First-principles data

* reaction RuH(CO)(g) + e⁻ → RuH(g) + CO⁺(g) + 2e⁻: ωB97M-V//ωB97X-D3(BJ) (remark: not checked against measurements) thermochemical threshold Eth(0 K) 16.18 eV
* Mo [Im-3m], Cr on Mo's site at the coherent twin boundary on (112): r2SCAN magnetic moment of the chromium atom on the lattice site closest to the fault 2.19 Bohr magnetons
* Cu_4 adsorbed on Si0.5Ge0.5(100)-(2×1) with two H atoms per surface dimer, one at each end, most stable configuration found, no reaction with the surface: PBEsol (remark: the same calculation in r2SCAN+rVV10 missed its lab check; rests on an intact structure that is metastable against reacting with the surface; the flat form isn't level) excess energy per atom relative to the bulk metal 1.21 eV, E_bind per atom, free-atom reference (positive = stable) 2.87 eV, E_2 + E_2 − EN (adsorbed clusters, N the total number of atoms) 0.76 eV
* bare β-Si3N4(0001), surface N atom (bonded to 2 Si, and to Hf of the adsorbate; 0.4 Å below the adsorbate-free surface's top heavy atom; one of 3 alike) beside the adsorbed product of the step HfCl3* → HfCl2* + Cl* (earlier: HfCl4 dissociates at its bond to Cl), coverage 0.67 per nm²: r²SCAN+rVV10 (remark: the surface is metastable, as it has a lower form; the product may have lower forms) length of the shortest nitrogen–silicon bond 1.68 Å, N-Si bond length (max) 1.69 Å, surface–adsorbate N–Hf bond length 2.24 Å
* an SnS-type monolayer of GeSe, at +2% strain along the zigzag axis with the other axis held, in a form with the polar displacement turned along the zigzag axis, on the polar form's lattice: r2SCAN (remark: not checked against measurements) energy relative to the polar phase 674.58 meV per 4-atom cell
* alpha-Al2O3 [R-3c], Ir on Al's site, net spin 1 μB at charge -3 and 0 μB at charge -4: HSE06 (remark: one charge is never the lowest (negative U); an unsure charge correction; such values missed their lab check) lattice relaxation energy in charge state -3, starting from the relaxed structure of charge state -4 1.92 eV, lattice relaxation energy in charge state -4, starting from the relaxed structure of charge state -3 1.86 eV
* Σ39 (752)[-111] symmetric tilt grain boundary in CsCl-type RhAl: RPBE (remark: not checked against measurements) grain boundary energy 1.320 J/m^2
* hydroxylated monoclinic ZrO2(-111), with 4.5 bridging OH per nm², carrying the product of O-H* + Ru(EtCp)2 → O-Ru(EtCp)* + EtCpH, reaction Ru(EtCp)* + H2 → RuH* + EtCpH, 1.33 nm² cell: r²SCAN+rVV10 (remark: the precursor's own reaction is doubtful) ZPE(TS) − ZPE(separated reactants) 0.18 eV